Computed values

3C-SiC, B-vacancy pair (BC–VC), 3C polytype, charge 0, spin 1/2, about Cs symmetry, nucleus: C with 4 Si at 1.87 to 1.88 Å, 1.87 Å from the atom with the most spin, mean of 2 alike by hybrid DFT (HSE06) → principal ¹³C hyperfine coupling constant of smallest magnitude 15.2 MHz, principal ¹³C hyperfine coupling constant of intermediate magnitude 15.4 MHz, principal ¹³C hyperfine coupling constant of largest magnitude 25.7 MHz, core-polarization correction to the ¹³C Fermi-contact hyperfine coupling -3.17 MHz